Cr<sub>2</sub>Ti<sub>2</sub>C<sub>3</sub>N (space group R-3m); SevenNet-l3i5 (machine-learned potential); elastic constant C44: 119.6 GPa; Poisson's ratio (Hill average): 0.326; longitudinal speed of sound in a polycrystal: 8.472 km/s; transverse speed of sound in a polycrystal: 4.306 km/s; elastic Debye temperature: 686.7 K
Mg2Rh2Al (space group P4/mbm); SevenNet-l3i5 (machine-learned potential); elastic constant C44: 35.27 GPa; Poisson's ratio (Hill average): 0.364; longitudinal speed of sound in a polycrystal: 5.438 km/s; transverse speed of sound in a polycrystal: 2.514 km/s; elastic Debye temperature: 329.0 K
Nb<sub>2</sub>Li<sub>2</sub>Se<sub>3</sub>S (space group P3m1); MACE-MPA-0 (machine-learned potential); elastic constant C44: 37.20 GPa; Poisson's ratio (Hill average): 0.225; longitudinal speed of sound in a polycrystal: 4.887 km/s; transverse speed of sound in a polycrystal: 2.910 km/s; elastic Debye temperature: 367.0 K
RhAg3Zn4 (space group P4/mmm); PET-MAD-S 1.6 (machine-learned potential); elastic constant C44: 65.25 GPa; Poisson's ratio (Hill average): 0.345; longitudinal speed of sound in a polycrystal: 3.954 km/s; transverse speed of sound in a polycrystal: 1.924 km/s; elastic Debye temperature: 261.0 K
Sn<sub>6</sub>Fe<sub>4</sub>Y (space group I-42m); MACE-MPA-0 (machine-learned potential); elastic constant C44: 40.55 GPa; Poisson's ratio (Hill average): 0.286; longitudinal speed of sound in a polycrystal: 4.207 km/s; transverse speed of sound in a polycrystal: 2.302 km/s; elastic Debye temperature: 281.9 K
K<sub>2</sub>CsBr<sub>3</sub> (space group I4/mmm); GGA-PBEsol; elastic constant C44: 3.95 GPa; Poisson's ratio (Hill average): 0.291; longitudinal speed of sound in a polycrystal: 2.691 km/s; transverse speed of sound in a polycrystal: 1.462 km/s; elastic Debye temperature: 142.4 K
Cu<sub>2</sub>HfSc<sub>3</sub> (space group P4mm); SevenNet-l3i5 (machine-learned potential); elastic constant C44: 30.87 GPa; Poisson's ratio (Hill average): 0.329; longitudinal speed of sound in a polycrystal: 4.072 km/s; transverse speed of sound in a polycrystal: 2.055 km/s; elastic Debye temperature: 256.0 K
Pt<sub>3</sub>Co<sub>7</sub>Fe<sub>4</sub> (space group P4mm); PET-OMat-S (machine-learned potential); elastic constant C44: 122.4 GPa; Poisson's ratio (Hill average): 0.312
mercury(II) sulfide (space group C2); r²SCAN+D3(BJ); elastic constant C44: 18.68 GPa; Poisson's ratio (Hill average): 0.247
CuCo<sub>2</sub>Zr<sub>3</sub> (space group P4/mmm); EAM (force field); elastic constant C44: 74.09 GPa; Poisson's ratio (Hill average): 0.346; longitudinal speed of sound in a polycrystal: 4.850 km/s; transverse speed of sound in a polycrystal: 2.355 km/s; elastic Debye temperature: 311.8 K
Pd4Ni5 (space group I4/mmm); PET-OMat-S (machine-learned potential); elastic constant C44: 94.92 GPa; Poisson's ratio (Hill average): 0.331; longitudinal speed of sound in a polycrystal: 5.124 km/s; transverse speed of sound in a polycrystal: 2.573 km/s; elastic Debye temperature: 366.2 K
Sr2RhPtN (space group P4/mmm); PET-OMAD-S (machine-learned potential); elastic constant C44: 21.71 GPa; Poisson's ratio (Hill average): 0.295
Cu<sub>4</sub>Pt<sub>3</sub> (space group I4/mmm); MEAM (force field); elastic constant C44: 78.81 GPa; Poisson's ratio (Hill average): 0.359; longitudinal speed of sound in a polycrystal: 4.100 km/s; transverse speed of sound in a polycrystal: 1.921 km/s; elastic Debye temperature: 271.7 K
Ga<sub>3</sub>Co<sub>2</sub>Ti<sub>3</sub> (space group P-62m); PET-OMat-S (machine-learned potential); elastic constant C44: 91.94 GPa; Poisson's ratio (Hill average): 0.265; longitudinal speed of sound in a polycrystal: 5.795 km/s; transverse speed of sound in a polycrystal: 3.275 km/s; elastic Debye temperature: 444.8 K
Tl<sub>2</sub>BaS<sub>2</sub> (space group R-3m); r²SCAN+rVV10; elastic constant C44: 25.37 GPa; Poisson's ratio (Hill average): 0.272
Cu<sub>2</sub>LaP<sub>2</sub> (space group P4/nmm); PET-MAD-S 1.6 (machine-learned potential); elastic constant C44: 60.43 GPa; Poisson's ratio (Hill average): 0.324; longitudinal speed of sound in a polycrystal: 4.740 km/s; transverse speed of sound in a polycrystal: 2.419 km/s; elastic Debye temperature: 315.7 K
B1 plutonium monosulphide; GGA-PBEsol; elastic constant C44: 26.78 GPa; largest spin moment on one atom: 4.798 μB; Poisson's ratio (Hill average): 0.259; longitudinal speed of sound in a polycrystal: 3.777 km/s; transverse speed of sound in a polycrystal: 2.154 km/s; elastic Debye temperature: 259.0 K
CoSrAsO<sub>6</sub> (space group P312); GGA-PBEsol; elastic constant C44: 44.93 GPa; largest spin moment on one atom: 1.157 μB; Poisson's ratio (Hill average): 0.304; longitudinal speed of sound in a polycrystal: 6.241 km/s; transverse speed of sound in a polycrystal: 3.311 km/s; elastic Debye temperature: 477.3 K
chalcopyrite silver indium disulfide (space group I-42d); PET-MAD-S 1.6 (machine-learned potential); elastic constant C44: 13.48 GPa; Poisson's ratio (Hill average): 0.410; longitudinal speed of sound in a polycrystal: 3.762 km/s; transverse speed of sound in a polycrystal: 1.472 km/s; elastic Debye temperature: 170.8 K [measured: Debye temperature = 201 K (chalcopyrite)]
Ga<sub>6</sub>Pt<sub>3</sub>NiLa (space group P-6m2); SevenNet-0 (machine-learned potential); elastic constant C44: 25.05 GPa; highest zone-centre vibration of the computed cell: 182.9 cm⁻¹; energy of mixing from LaPt4Ga6 and LaNi4Ga6 in the P-6m2 structure: -11.93 meV/atom; Poisson's ratio (Hill average): 0.414; longitudinal speed of sound in a polycrystal: 3.706 km/s; transverse speed of sound in a polycrystal: 1.418 km/s
Cu<sub>2</sub>MgI<sub>4</sub> (space group I-42m); PET-MAD-S 1.6 (machine-learned potential); elastic constant C44: 14.18 GPa; Poisson's ratio (Hill average): 0.296; longitudinal speed of sound in a polycrystal: 2.737 km/s; transverse speed of sound in a polycrystal: 1.474 km/s; elastic Debye temperature: 153.8 K
Y<sub>4</sub>La (space group R-3m); MACE-MPA-0 (machine-learned potential); elastic constant C44: 17.88 GPa; Poisson's ratio (Hill average): 0.275; longitudinal speed of sound in a polycrystal: 3.673 km/s; transverse speed of sound in a polycrystal: 2.045 km/s; elastic Debye temperature: 210.6 K
lead metaantimonate (space group P-31m); GGA-PBEsol; elastic constant C44: 40.49 GPa; Poisson's ratio (Hill average): 0.305; longitudinal speed of sound in a polycrystal: 4.880 km/s; transverse speed of sound in a polycrystal: 2.586 km/s; elastic Debye temperature: 351.3 K
CoFeMn<sub>2</sub> (space group I-4m2); SevenNet-0 (machine-learned potential); elastic constant C44: 127.0 GPa; Poisson's ratio (Hill average): 0.338; longitudinal speed of sound in a polycrystal: 5.738 km/s; transverse speed of sound in a polycrystal: 2.840 km/s; elastic Debye temperature: 431.2 K
Co2NiCu2 (space group I4mm); MACE-MPA-0 (machine-learned potential); elastic constant C44: 112.8 GPa; Poisson's ratio (Hill average): 0.302; longitudinal speed of sound in a polycrystal: 5.608 km/s; transverse speed of sound in a polycrystal: 2.988 km/s; elastic Debye temperature: 441.8 K
chalcopyrite-type zinc germanium diphosphide; PET-OMat-S (machine-learned potential); elastic constant C44: 63.52 GPa; Poisson's ratio (Hill average): 0.224; longitudinal speed of sound in a polycrystal: 5.905 km/s; transverse speed of sound in a polycrystal: 3.521 km/s; elastic Debye temperature: 424.1 K [measured: Debye temperature = 428 K (low-temperature limit, T to 0 K)]
La<sub>2</sub>CSe (space group R-3m); GGA-PBEsol; elastic constant C44: 57.38 GPa; Poisson's ratio (Hill average): 0.271; longitudinal speed of sound in a polycrystal: 4.754 km/s; transverse speed of sound in a polycrystal: 2.663 km/s; elastic Debye temperature: 306.6 K
Pd<sub>4</sub>As (space group P-42<sub>1</sub>c); PET-OMat-S (machine-learned potential); elastic constant C44: 31.20 GPa; Poisson's ratio (Hill average): 0.388; longitudinal speed of sound in a polycrystal: 4.267 km/s; transverse speed of sound in a polycrystal: 1.827 km/s; elastic Debye temperature: 244.5 K
KCsO<sub>8</sub>Br<sub>2</sub> (space group R-3m); HSE; elastic constant C44: 4.50 GPa; Poisson's ratio (Hill average): 0.345; longitudinal speed of sound in a polycrystal: 2.322 km/s; transverse speed of sound in a polycrystal: 1.129 km/s; elastic Debye temperature: 140.0 K
GaIn<sub>6</sub>N<sub>7</sub> (space group I-4m2); GFN1-xTB (tight binding); elastic constant C44: 38.66 GPa; Poisson's ratio (Hill average): 0.320; Vickers hardness (empirical estimate): 4.923 GPa
Ni3Au2In2 (space group R-3m); MACE-MPA-0 (machine-learned potential); elastic constant C44: 18.84 GPa; Poisson's ratio (Hill average): 0.395
Pt<sub>4</sub>Ni<sub>4</sub>Fe (space group I4/mmm); PET-OMat-S (machine-learned potential); elastic constant C44: 120.4 GPa; highest zone-centre vibration of the computed cell: 255.7 cm⁻¹; energy of mixing from Fe5Pt4 and Ni5Pt4 in the I4/mmm structure: -56.50 meV/atom; Poisson's ratio (Hill average): 0.303; longitudinal speed of sound in a polycrystal: 4.589 km/s; transverse speed of sound in a polycrystal: 2.438 km/s